Computed values

YCuAl (P$\bar{6}$2m, No. 189), relaxed using the r2SCAN functional | r2SCAN + Boltzmann transport with a constant relaxation time (remark: this method missed its lab check on Hall coefficients for a constant mean free path) | ordinary weak-field Hall coefficient at 295 K (negative if electron-like) (field along a): 1.74 ×10⁻¹⁰ m³/C | ordinary weak-field Hall coefficient at 295 K (negative if electron-like) (field along c): 4.70 ×10⁻¹⁰ m³/C | ordinary weak-field Hall coefficient at 295 K (negative if electron-like) (averaged over directions): 2.73 ×10⁻¹⁰ m³/C
bare Cu(111), H2O adsorbed on a full inhibitor layer of ethanethiol (bound by EtSH → C2H5S* + ½ H2; 6.1 per nm²), 1.48 nm² cell | RPBE//r2SCAN+rVV10 (remark: r2SCAN+rVV10 missed its lab check on layers' densities and losses) | molecular adsorption energy (negative if bound): 0.06 eV
amorphous oxide of In and Ga in the atomic ratio 1:5, Ga atom (bonded to 4 O at 1.80 to 1.87 Å), pristine, quenched model 2 | r²SCAN (remark: such values missed their lab check; a learned potential made the glass) | quadrupole coupling C_Q of ⁷¹Ga: 17.8 MHz | field-gradient asymmetry η: 0.73
antipolar orthorhombic (Pbca) ZrO2 with Y on 12.5% of the cation sites and compensating vacancies on 3.12% of the O sites, with the dopants filling adjacent cation planes in turn, normal to the polar phase's c axis, fully relaxed Zr$_{28}$Y$_{4}$O$_{62}$ supercell | r²SCAN | shortest edge of the pseudocubic cell: 5.098 Å | middle edge of the pseudocubic cell: 5.159 Å | longest edge of the pseudocubic cell: 5.264 Å
gas-phase dissociative electron attachment e⁻ + SiH3(nPr) → SiH3⁻ + nPr | B2GP-PLYP-D3(BJ)//ωB97X-D3(BJ) (remark: not checked against measurements) | thermochemical threshold energy at 0 K: 2.28 eV
trisilicon tetranitride (P6$_{3}$/m, No. 176), β-Si$_{3}$N$_{4}$ type, strained along the (10$\bar{1}$0) normal, no transverse cell relaxation | r²SCAN | in-plane normal stress (along [0001], at the highest stress, positive in tension): 8.39 GPa | in-plane normal stress (perpendicular to [0001] in the plane, at the highest stress, positive in tension): 16.8 GPa | shortest Si-N distance (among the unstrained crystal's neighbours, at the highest stress): 1.76 Å | longest Si-N distance (among the unstrained crystal's neighbours, at the highest stress): 2.15 Å
amorphous In-Ga-Zn oxide (In:Ga:Zn = 4:2:3), O atom (bonded to 1 In and 3 Zn; 3.28 Å from the defect) at an O vacancy holding one H (charge +1; as H on metal; the missing O was bonded to 1 In, 1 Ga and 1 Zn; nearest metals Ga at 1.9 Å, Zn at 2.3 Å, In at 2.6 Å, Zn at 3.0 Å and In at 3.5 Å) | HSE06 on r2SCAN geometries (remark: such values missed their lab check; a learned potential made the glass) | quadrupole coupling C_Q of ¹⁷O: -0.93 MHz
extra N atom at an interstitial site in an Ru(0001)/a-Al$_{2}$O$_{3}$/Ru(0001) sandwich, 1.1 Å from the outermost atomic plane of the electrode at interface 1, 10.5×10¹³ cm⁻² | HSE (remark: one site in one model; run without spin; only its sign was checked against measurements) | shift of the electron barrier (positive if the effective work function rises): -0.02 eV
C54-titanium disilicide, Cd-on-Ti substitution | RPBE (remark: not checked against measurements) | relaxation volume: 9.6 Å³ | slope of the formation energy with tensile biaxial strain in the (001) plane: -109 meV/% | slope of the formation energy with tensile strain under uniaxial stress along [100]: -20 meV/%
carbon (Fd$\bar{3}$m, No. 227), B interstitial, 1E20 defects/cc, defect charge -1, free-carrier scattering off | PBEsol (partly with r2SCAN force constants) + T-matrix and Boltzmann transport (remark: the same calculation in r2SCAN missed its lab check on dopants that give free carriers; from a small supercell, whose images affect the defect strongly) | mean phonon-defect scattering rate (4 THz): 0.38 ns⁻¹ | mean phonon-defect scattering rate (6 THz): 2.4 ns⁻¹ | mean phonon-defect scattering rate (8 THz): 12 ns⁻¹ | mean phonon-defect scattering rate (12 THz): 190 ns⁻¹ | mean phonon-defect scattering rate (16 THz): 140 ns⁻¹ | mean phonon-defect scattering rate (24 THz): 98 ns⁻¹
InGaZnO$_{4}$ in the amorphous phase, O atom (neighbours Ga at 1.81 Å (which has 4 O), Zn at 1.97 Å (5 O), In at 2.10 Å (4 O); 3.81 Å from the defect) at interstitial H (charge -1; as H on metal; nearest metals Ga at 1.8 Å, In at 2.0 Å, Zn at 2.3 Å, Ga at 2.9 Å and In at 3.2 Å) | r²SCAN (remark: not checked against measurements; a learned potential made the glass; usually not the lowest form at this charge; includes a lasting rearrangement of the glass; without the cell's charged background, about 0.2 eV higher per unit of positive charge; with the core hole its sign may differ) | initial-state O 1s binding-energy shift (relative to its element's mean in the defect-free film): -0.17 eV | initial-state O 1s binding-energy shift (relative to the same atom without the defect): -0.92 eV
aqueous oxidation of the Si-Si bond of SiF-Si across the dimer of a nine-atom cage cut from Si(100) and capped with H (a cluster model of silicon) by H2O2, with 3 extra water molecules treated explicitly, 1 mol L⁻¹ etchant, oxidation via a multistep mechanism | ωB97M-V/SMD//B3LYP-D4 (remark: this method missed its lab check; the change with temperature is unreliable) | Gibbs energy barrier at 80 °C (largest rise from the reactants or any minimum reached first): 97.2 kJ/mol | log10 of the Eyring rate per bond in s⁻¹ (80 °C, 1 mol/L of etchant): -1.5